Computed values

| compound | space group | system | method | remark | minimum O-Pt distance [Å] | d(O–nearest ideal Pt site) [Å] | site-to-site distance d for the O jump [Å] |
|---|---|---|---|---|---|---|---|
| Pt (platinum) | Fm-3m | diffusion of interstitial O, at the highest saddle for diffusion in three dimensions, O next to 4 Pt | DFT-r2SCAN | run without spin, though r2SCAN would give the crystal moments | 1.96 | 1.57 | 1.97 |